DFT results

At the MACE-MPA-0 (machine-learned potential) level, Sc2Ru2Al [Immm] (lattice fixed to that of Sc2Co2Al) (remark: without LO-TO splitting) shows a top optical phonon of 452 cm⁻¹.
According to HSE06, TlMgInCl6 [P312] (remark: without LO-TO splitting) has a top optical phonon of 285 cm⁻¹.
According to PBEsol, Be4Zn4S5Se3 [R3m] (remark: without LO-TO splitting) has a top optical phonon of 613 cm⁻¹.
According to Stillinger-Weber (force field), ordered Hg0.8Zn0.2S [I-4m2] (+1% strain along the [100] axis, no transverse cell relaxation) (remark: without LO-TO splitting) has a top optical phonon of 424 cm⁻¹.
According to PBEsol, ordered Hg0.5Cd0.5Se0.75Te0.25 [Pm] (under biaxial strain of -1.5% in the (100) plane) (remark: without LO-TO splitting) has a top optical phonon of 191 cm⁻¹.
According to r²SCAN, MgCd5Se4Te2 [P3m1] (remark: without LO-TO splitting) has a top optical phonon of 263 cm⁻¹.
At the PBEsol level, BaAl2SiSe6 [P1] (under biaxial strain of +1.2% in the (010) plane) (remark: without LO-TO splitting) shows a top optical phonon of 430 cm⁻¹.
At the r2SCAN+D4 level, InGaO3 II (-2.25% strain along the [11-20] axis, no transverse cell relaxation) (remark: without LO-TO splitting) shows a top optical phonon of 698 cm⁻¹.
According to HSE06, HfNb3 [P4/mmm] (remark: without LO-TO splitting) has a top optical phonon of 183 cm⁻¹.
At the SevenNet-l3i5 (machine-learned potential) level, β-Sn [I41/amd] (ε_[100] = +0.5%, uniaxial) (remark: without LO-TO splitting) shows a top optical phonon of 105 cm⁻¹. When unstrained Sn (β-Sn, I41/amd) is measured, the highest zone-centre phonon is 132.5 cm⁻¹ (Γ5 mode, neutron scattering).
According to rVV10, ordered In0.25Al0.75P0.75Sb0.25 [P3m1] (lattice fixed to that of InAl3P3As) (remark: without LO-TO splitting) has a top optical phonon of 467 cm⁻¹.
At the r²SCAN level, BaTeF6 [C2/m] (on the lattice of SrTeF6) (remark: without LO-TO splitting) shows a top optical phonon of 548 cm⁻¹.
According to r²SCAN, NiPtF6 [R-3] (remark: without LO-TO splitting) has a top optical phonon of 587 cm⁻¹.
According to MACE-MPA-0 (machine-learned potential), Tl2Au2Se3S [Amm2] (+2.4% uniaxial strain along [010]) (remark: without LO-TO splitting) has a top optical phonon of 291 cm⁻¹.
According to PBEsol, TaVNbRu [P4mm] (lattice fixed to that of TaVMoRu) (remark: without LO-TO splitting) has a top optical phonon of 299 cm⁻¹.
According to MACE-MPA-0 (machine-learned potential), BaPdO3 [P63/mmc] (remark: without LO-TO splitting) has a top optical phonon of 545 cm⁻¹.
According to HSE06, Ag2Te2Se [C2/m] (remark: without LO-TO splitting) has a top optical phonon of 201 cm⁻¹.
At the LDA level, AsCu3 [Pm-3m] (at 3 GPa) (remark: without LO-TO splitting) shows a top optical phonon of 222 cm⁻¹.
At the r2SCAN+rVV10 level, ordered SnPbSTe0.5Se0.5 [Pm] (ε_[100] = +1.2%, uniaxial) (remark: without LO-TO splitting) shows a top optical phonon of 267 cm⁻¹.
According to r2SCAN+rVV10, NbMo2Se2Te4 [P3m1] (remark: without LO-TO splitting) has a top optical phonon of 293 cm⁻¹.
According to GFN1-xTB (tight binding), Pb4CdTeSe4 [I4/m] (remark: without LO-TO splitting) has a top optical phonon of 181 cm⁻¹.
At the PET-MAD-S 1.6 (machine-learned potential) level, LiAlI4 [I-4] (-0.5% biaxial strain in the (100) plane) (remark: without LO-TO splitting) shows a top optical phonon of 335 cm⁻¹.
At the r²SCAN level, AgRhS2 [P-3m1] (remark: without LO-TO splitting) shows a top optical phonon of 308 cm⁻¹.
At the PBEsol level, RbHgF [P4/nmm] (remark: without LO-TO splitting) shows a top optical phonon of 182 cm⁻¹.